{"formula": "Pb3GeSi10", "sg": "R3m", "xc": "MACE-MPA-0 (machine-learned potential)", "bulk elastic modulus [GPa]": 62}
{"formula": "cubic TaIrCuAl", "sg": "F-43m", "xc": "PET-OMAD-S (machine-learned potential)", "bulk elastic modulus [GPa]": 205}